| crystal | space group | system | functional | remark | result |
|---|---|---|---|---|---|
| zirconium niobium gallium antimonide ZrNbGa$_{2}$Sb$_{2}$ | P4mm | - | HSE06 | - | lowest q = 0 optical phonon frequency ν$_{opt}$ (minus sign if imaginary) 79.94 1/cm |
| magnesium cobalt germanide MgCoGe | P4/nmm | under biaxial strain of +1.5% in the (001) plane, other dimensions fixed | PET-OMAD-S (machine-learned potential) | - | lowest q = 0 optical phonon frequency ν$_{opt}$ (minus sign if imaginary) 137.6 1/cm |
| In$_{4}$PAs$_{2}$Sb | R3m | - | PBEsol | - | lowest q = 0 optical phonon frequency ν$_{opt}$ (minus sign if imaginary) 29.29 1/cm |
| AlIn$_{3}$N$_{2}$PAs | P1 | uniaxially strained by -3% along [001] | r2SCAN | - | lowest q = 0 optical phonon frequency ν$_{opt}$ (minus sign if imaginary) 82.01 1/cm |
| CrB-type YGe | Cmcm | under biaxial strain of +0.8% in the (001) plane | PBEsol | - | lowest q = 0 optical phonon frequency ν$_{opt}$ (minus sign if imaginary) 105.7 1/cm |
| sodium telluride Na$_{2}$Te$_{5}$ | C2/m | - | PBEsol | - | lowest q = 0 optical phonon frequency ν$_{opt}$ (minus sign if imaginary) 16.77 1/cm |
| BaZrN2 | P4/nmm | at 12 GPa | BLYP | - | lowest q = 0 optical phonon frequency ν$_{opt}$ (minus sign if imaginary) 87.55 1/cm |
| Li3Lu2ScPt3Pb3 | Imm2 | - | PET-OMAD-S (machine-learned potential) | - | lowest q = 0 optical phonon frequency ν$_{opt}$ (minus sign if imaginary) 32.67 1/cm |
| intermetallic CaPd$_{2}$Sn | R$\bar{3}$m | uniaxially strained by +4.5% along [1$\bar{1}$00] | r2SCAN | - | lowest q = 0 optical phonon frequency ν$_{opt}$ (minus sign if imaginary) 69.74 1/cm |
| magnesium hafnium arsenide MgHfAs$_{2}$ | R$\bar{3}$m | - | PBEsol | - | lowest q = 0 optical phonon frequency ν$_{opt}$ (minus sign if imaginary) 110.6 1/cm |
| Cd$_{5}$HgSe$_{4}$Te$_{2}$ | P3m1 | - | GAM | - | lowest q = 0 optical phonon frequency ν$_{opt}$ (minus sign if imaginary) 15.99 1/cm |
| CoNiFe | Imm2 | - | MACE-MPA-0 (machine-learned potential) | - | lowest q = 0 optical phonon frequency ν$_{opt}$ (minus sign if imaginary) 144.9 1/cm |
| indium gallium aluminum arsenide In$_{2}$GaAlAs$_{4}$ | R3m | - | r2SCAN | - | lowest q = 0 optical phonon frequency ν$_{opt}$ (minus sign if imaginary) 39.62 1/cm; mean κ$_{lat}$ (T = 300 K) 19.20 W/(m·K); lattice thermal conductivity perpendicular to the c axis at 300 K 21.17 W/(m·K); lattice thermal conductivity (κ$_{xx}$ + κ$_{yy}$ + κ$_{zz}$)/3 at 300 K with one isotope per element 19.28 W/(m·K) |
| intermetallic NiGaAl | F$\bar{4}$3m | at the lattice parameters of CuGaAl | PBEsol | - | lowest q = 0 optical phonon frequency ν$_{opt}$ (minus sign if imaginary) 187.5 1/cm |
| 4H-SnSe2 | P63mc | - | rVV10 | - | lowest q = 0 optical phonon frequency ν$_{opt}$ (minus sign if imaginary) 24.20 1/cm |
| Ti2CuAl3 | Pm | - | PBEsol | doubtful: it relaxed to a cell whose proportions differ from the given one's by over 8% | lowest q = 0 optical phonon frequency ν$_{opt}$ (minus sign if imaginary) 62.96 1/cm |
| magnesium metastannate | Pnma | at the lattice parameters of CdSnO$_{3}$ | r2SCAN | - | lowest q = 0 optical phonon frequency ν$_{opt}$ (minus sign if imaginary) -118.8 1/cm |
| In$_{3}$GaSe$_{2}$S$_{2}$ | Cm | under 1.5 GPa pressure | HSE06+D3(BJ) | - | lowest q = 0 optical phonon frequency ν$_{opt}$ (minus sign if imaginary) 52.52 1/cm |
| Sr$_{4}$CoCuAg$_{2}$N$_{2}$ | I4/mmm | - | SevenNet-l3i5 (machine-learned potential) | - | lowest q = 0 optical phonon frequency ν$_{opt}$ (minus sign if imaginary) 30.70 1/cm |
| Pb$_{2}$SeTe | P3m1 | under 0.5 GPa pressure | r2SCAN | - | lowest q = 0 optical phonon frequency ν$_{opt}$ (minus sign if imaginary) 17.75 1/cm |
| Ga2Al2N3P | P3m1 | at 5 GPa | PBEsol | - | lowest q = 0 optical phonon frequency ν$_{opt}$ (minus sign if imaginary) 71.67 1/cm |
| strontium magnesium gold silicide SrMgAuSi$_{2}$ | I$\bar{4}$m2 | - | PBEsol | - | lowest q = 0 optical phonon frequency ν$_{opt}$ (minus sign if imaginary) 86.82 1/cm; ab-plane electron-phonon resistivity at 300 K 12.35 μΩ cm; phonon contribution to the c-axis resistivity at 300 K 14.00 μΩ cm; electron-phonon interaction constant lambda 0.238; electronic MFP λ$_{e}$ (T = 300 K) 16.26 nm |
| vanadium aluminum tin carbide V$_{4}$AlSnC$_{2}$ | P$\bar{6}$m2 | - | PET-MAD-S 1.6 (machine-learned potential) | - | lowest q = 0 optical phonon frequency ν$_{opt}$ (minus sign if imaginary) 98.40 1/cm |
| intermetallic ZrRh$_{2}$Au | P4/mmm | at the lattice parameters of ZrRh$_{2}$Cu | PET-OMat-S (machine-learned potential) | - | lowest q = 0 optical phonon frequency ν$_{opt}$ (minus sign if imaginary) 147.6 1/cm |
| magnesium zirconium antimonide MgZrSb | P4/nmm | - | PBEsol | - | lowest q = 0 optical phonon frequency ν$_{opt}$ (minus sign if imaginary) 92.55 1/cm; ab-plane electron-phonon resistivity at 300 K 7.916 μΩ cm; phonon contribution to the c-axis resistivity at 300 K 220.0 μΩ cm; electron-phonon interaction constant lambda 0.088; electronic MFP λ$_{e}$ (T = 300 K) 28.78 nm |
| cesium rubidium aluminum sulfide CsRbAl$_{2}$S$_{4}$ | C2 | - | r2SCAN | - | lowest q = 0 optical phonon frequency ν$_{opt}$ (minus sign if imaginary) 36.17 1/cm; average high-frequency dielectric constant 3.235; orientationally averaged refractive index in the long-wavelength limit 1.799 |
| magnesium metaniobate | C2/m | - | r2SCAN | - | lowest q = 0 optical phonon frequency ν$_{opt}$ (minus sign if imaginary) -91.22 1/cm; orientationally averaged refractive index in the long-wavelength limit 2.031 |
| intermetallic Sr$_{2}$AgCu | R3m | - | MACE-MPA-0 (machine-learned potential) | - | lowest q = 0 optical phonon frequency ν$_{opt}$ (minus sign if imaginary) 71.66 1/cm |
| In3Al2P4Sb | Imm2 | +0.8% uniaxial strain along [100] | r2SCAN | - | lowest q = 0 optical phonon frequency ν$_{opt}$ (minus sign if imaginary) 46.53 1/cm |
| Sc2TiZn | P4/mmm | - | r2SCAN | - | lowest q = 0 optical phonon frequency ν$_{opt}$ (minus sign if imaginary) 147.4 1/cm |
| elemental gallium | R$\bar{3}$m | under 2 GPa pressure | HSE06 | - | lowest q = 0 optical phonon frequency ν$_{opt}$ (minus sign if imaginary) 34.19 1/cm |
| intermetallic SrMg$_{2}$Bi$_{2}$ | I4/mmm | under biaxial strain of -1% in the (001) plane | r2SCAN | - | lowest q = 0 optical phonon frequency ν$_{opt}$ (minus sign if imaginary) 52.71 1/cm |